* Σ25 (534)[11-2] symmetric tilt grain boundary in diamond-cubic Si: r2SCAN meta-GGA (remark: from thin grains and few k-points, so it can be tenths of an eV off) highest occupied level relative to the bulk VBM 0.02 eV, lowest empty level relative to the bottom of the bulk conduction band 0.20 eV
* Σ21 (4-21)[11-2] symmetric tilt grain boundary in rock-salt MgO: DFT (PBEsol) (remark: from thin grains and few k-points, so it can be tenths of an eV off) highest occupied level relative to the bulk VBM 0.08 eV, lowest empty level relative to the bottom of the bulk conduction band -1.18 eV